First-principles data

reaction Ir(C2H4)2(Cp)* + H* → Ir(C2H4)2* + CpH* on Ir(111) by harmonic transition-state theory on rev-vdW-DF2 (remark: this method missed its lab check on barriers; the path may rise further; only an estimate, as no saddle converged) → lg(kf/s⁻¹) at 200 °C, site-normalised, unit coverages 1.1, lg(kf/s⁻¹) at 300 °C, site-normalised, unit coverages 3.2, lg(kf/s⁻¹) at 400 °C, site-normalised, unit coverages 4.7, log10 kb (s⁻¹ per site, unit coverages) at 300 °C -16.8